Simulation summary

We ran r²SCAN on Se on Ge's site at the Lomer edge dislocation in cubic Ge (space group Fd-3m, #227) (Burgers vector 1/2⟨110⟩, line along ⟨110⟩, glide plane (001), core structure: 5/7 ring, one defect per 16.1 Å of line) (remark: the crystal between the cell's cores is strongly sheared) and found that its nearest-neighbour distance of Se in the bulk, charge state +2 is 2.61 Å and its q_Löwdin(Se), bulk, defect charge +2 is 0.06 e.